Calculated properties

Within DFT (r2SCAN), CrNiB3 in Cmcm is found to have a shortest B–B bond length of 1.70 Å, a distance between the nearest nickel and boron atoms of 2.07 Å and a distance between the nearest chromium and boron atoms of 2.27 Å.